{"compound": "TiN(111) with a full monolayer of O at the next-layer N lattice sites and 1/3 ML H bonded to O", "system": "HfCl4 adsorbed on a full inhibitor layer of 3-hexyne (bound by hexyne + H* → C6H11*; 3.1 per nm²), less one molecule per cell,, simulation cell cross-section 1.62 nm²", "method": "r2SCAN+rVV10", "remark": "not checked against measurements", "energy of molecular adsorption, with negative values meaning bound [eV]": -0.57}
{"compound": "2×1 reconstruction of Si(100) with one NH2 and one H coadsorbed on each dimer and NH2 at the same end of every dimer in a row", "system": "HfCl4 adsorbed, simulation cell cross-section 1.18 nm²", "method": "ωB97M-V//r2SCAN+rVV10", "remark": "not checked against measurements", "energy of molecular adsorption, with negative values meaning bound [eV]": -2.06}
{"compound": "amorphous HfO2 with 6.7×10¹⁴ OH/cm²", "system": "tetrakis(dimethylamido)hafnium adsorbed on a full inhibitor layer of dichlorodimethylsilane (bound by SiMe2Cl2 + H* → SiC2H6Cl* + HCl; 3.3 per nm²), less one molecule per cell,, simulation cell cross-section 1.19 nm²", "method": "HSE06-D3(BJ)//r2SCAN+rVV10", "remark": "not checked against measurements; one patch of a glass that a learned potential made", "energy of molecular adsorption, with negative values meaning bound [eV]": -0.87}
{"compound": "bare W(110)", "system": "HfCl4 adsorbed on a full inhibitor layer of FC6H4NH2 (bound by FC6H4NH2 → C6H5NF* + ½ H2; 2.7 per nm²), 1.48 nm² cell", "method": "rev-vdW-DF2//r2SCAN+rVV10", "remark": "not checked against measurements", "energy of molecular adsorption, with negative values meaning bound [eV]": -0.47}
{"compound": "bare cubic TaN(100), distorted", "system": "HfCl4 adsorbed on a full inhibitor layer of butylphosphonic acid (bound by BuPO3H2 → PC4H10O3* + ½ H2; 5.2 per nm²), less one molecule per cell,, 1.54 nm² cell", "method": "rev-vdW-DF2//r2SCAN+rVV10", "remark": "not checked against measurements; its electronic state is in doubt; the adsorbed precursor has a lower state, perhaps behind a barrier; the ideal slab's distortion is peculiar to this cell; the reference layer relaxed to a lower form", "energy of molecular adsorption, with negative values meaning bound [eV]": -0.48}
{"compound": "clean Ru(0001)", "system": "tricarbonyl(trimethylenemethane)ruthenium adsorbed on a full inhibitor layer of butylsilane (bound by SiH3(nBu) → SiC4H10* + H2; 6.3 per nm²), simulation cell cross-section 1.57 nm²", "method": "rev-vdW-DF2//r2SCAN+rVV10", "remark": "not checked against measurements; the reference layer relaxed to a lower form", "energy of molecular adsorption, with negative values meaning bound [eV]": -0.31}
{"compound": "clean Cu(111)", "system": "(1-ethyl-1,4-cyclohexadiene)(ethylbenzene)ruthenium adsorbed on a full inhibitor layer of acetic acid (bound by AcOH → C2H3O2* + ½ H2; 6.7 per nm²), simulation cell cross-section 1.48 nm²", "method": "optB88-vdW//r2SCAN+rVV10", "remark": "not checked against measurements", "energy of molecular adsorption, with negative values meaning bound [eV]": -0.78}
{"compound": "amorphous WO3 with 4.1 OH per nm² (a model of tungsten's native oxide)", "system": "bis(ethylcyclopentadienyl)ruthenium adsorbed on a full inhibitor layer of 3-hexyne (bound by hexyne + H* → C6H11*; 2.7 per nm²), 1.46 nm² cell", "method": "optB88-vdW//r2SCAN+rVV10", "remark": "not checked against measurements; one patch of a glass that a learned potential made", "energy of molecular adsorption, with negative values meaning bound [eV]": -1.08}
{"compound": "NH2/NH-terminated amorphous Si3N4 (4.3 NH2/nm², 4.3 NH/nm²)", "system": "Mo(CO)6 adsorbed on a full inhibitor layer of octylphosphonic acid (bound by OctPO3H2 + NH2* → PC8H18O3* + NH3; 4.3 per nm²), less one molecule per cell,, simulation cell cross-section 1.16 nm²", "method": "HSE06-D3(BJ)//r2SCAN+rVV10", "remark": "not checked against measurements; one patch of a glass that a learned potential made; the reference layer relaxed to a lower form; the slab has a lower form", "energy of molecular adsorption, with negative values meaning bound [eV]": -0.53}
{"compound": "amorphous SiO2 with 4.1×10¹⁴ OH/cm²", "system": "(cyclopentadienyl)tris(dimethylamido)hafnium adsorbed on a full inhibitor layer of (dimethylamino)dimethyl(octyl)silane (bound by SiMe2(nOct)(NMe2) + H* → SiC10H23* + C2H7N; 2.8 per nm²), less one molecule per cell,, simulation cell cross-section 1.45 nm²", "method": "optB88-vdW//r2SCAN+rVV10", "remark": "not checked against measurements; a better pose may have been missed; one patch of a glass that a learned potential made; the reference layer relaxed to a lower form; the slab has a lower form", "energy of molecular adsorption, with negative values meaning bound [eV]": -1.22}
{"compound": "wurtzite CoO(0001) with 5.7 bridging OH per nm² (a model of cobalt's native oxide)", "system": "MoCl5 adsorbed on a full inhibitor layer of butylphosphonic acid (bound by BuPO3H2 → PC4H10O3* + H*; 2.8 per nm²), less one molecule per cell,, 1.40 nm² cell", "method": "r2SCAN+rVV10", "remark": "not checked against measurements; includes a rearrangement of the surface; its electronic state is in doubt", "energy of molecular adsorption, with negative values meaning bound [eV]": -2.45}
{"compound": "bare Mo(110)", "system": "MoCl5 adsorbed on a full inhibitor layer of (dimethylamino)dimethyl(octyl)silane (bound by SiMe2(nOct)(NMe2) → SiC12H28N* + ½ H2; 2.6 per nm²), less one molecule per cell,, 1.54 nm² cell", "method": "optB88-vdW//r2SCAN+rVV10", "remark": "not checked against measurements; the inhibitors move aside, over an unknown barrier", "energy of molecular adsorption, with negative values meaning bound [eV]": -6.38}
{"compound": "bare Co(0001)", "system": "MoCl5 adsorbed on a full inhibitor layer of butylphosphonic acid (bound by BuPO3H2 → PC4H10O3* + ½ H2; 5.4 per nm²), less one molecule per cell,, 1.47 nm² cell", "method": "r2SCAN+rVV10", "remark": "not checked against measurements; it binds more strongly between the inhibitors; the adsorbed precursor is ionized, so this holds only at about one per cell", "energy of molecular adsorption, with negative values meaning bound [eV]": -1.49}